First-principles data

- ordered ZnS<sub>0.5</sub>Se<sub>0.5</sub> [Pmc2<sub>1</sub>], neutral missing Se atom (v<sub>Se</sub>) (site 2 of 2), 32 atoms per supercell: r2SCAN mean outward NN displacement Δr around the defect -0.250 Å, max. displacement of host atoms 0.675 Å
- Cr<sub>5</sub>Ta<sub>3</sub>N<sub>4</sub> [P4mm], neutral missing N atom (v<sub>N</sub>) (site 1 of 4), 48 atoms per supercell: r2SCAN (remark: doubtful) mean outward NN displacement Δr around the defect -0.028 Å, max. displacement of host atoms 0.098 Å
- BiPtCa<sub>4</sub>O [I4mm], neutral missing Bi atom (v<sub>Bi</sub>), 35 atoms per supercell: r2SCAN mean outward NN displacement Δr around the defect 0.051 Å, max. displacement of host atoms 0.113 Å
- Ga<sub>4</sub>Zn<sub>7</sub>Ag [P-3m1], neutral missing Zn atom (v<sub>Zn</sub>) (site 2 of 4), 48 atoms per supercell: r2SCAN mean outward NN displacement Δr around the defect -0.049 Å, max. displacement of host atoms 0.136 Å
- Ti<sub>2</sub>Ba<sub>3</sub>S<sub>7</sub> [I4/mmm], neutral missing Ti atom (v<sub>Ti</sub>), 24 atoms per supercell: r2SCAN mean outward NN displacement Δr around the defect 0.045 Å, max. displacement of host atoms 0.140 Å
- MoFeO4 [F-43m], neutral Fe vacancy defect, 24-atom simulation cell: r2SCAN mean outward NN displacement Δr around the defect 0.129 Å, max. displacement of host atoms 0.129 Å
- HfAu6In [C2/m], neutral Au vacancy (next to 8 Au, 1 Hf and 3 In), 32-atom cell: r2SCAN mean outward NN displacement Δr around the defect -0.068 Å, max. displacement of host atoms 0.181 Å
- AlGa<sub>8</sub>Pd<sub>6</sub> [R-3], neutral missing Ga atom (v<sub>Ga</sub>) (6-fold site), 30 atoms per supercell: r2SCAN mean outward NN displacement Δr around the defect -0.013 Å, max. displacement of host atoms 0.090 Å
- Al<sub>5</sub>GaPAs<sub>5</sub> [R3], neutral missing As atom (v<sub>As</sub>) (site 1 of 3), 24 atoms per supercell: r2SCAN mean outward NN displacement Δr around the defect -0.247 Å, max. displacement of host atoms 0.448 Å
- CsNaPb2Br6 [R3], neutral Br-on-Pb antisite (site 1 of 2), 40-atom cell: r2SCAN (remark: doubtful: the result may have an error that comes from the set-up or the analysis) mean outward NN displacement Δr around the defect -0.183 Å
- AgAu<sub>5</sub>Sb [P4/mmm], neutral missing Au atom (v<sub>Au</sub>) (10-fold site), 28 atoms per supercell: r2SCAN mean outward NN displacement Δr around the defect -0.073 Å, max. displacement of host atoms 0.454 Å
- Rh<sub>3</sub>Ti<sub>2</sub>Mg [P4/mmm], neutral antisite Rh on the Ti sublattice (Rh<sub>Ti</sub>), 24 atoms per supercell: r2SCAN mean outward NN displacement Δr around the defect 0.090 Å, max. displacement of host atoms 0.342 Å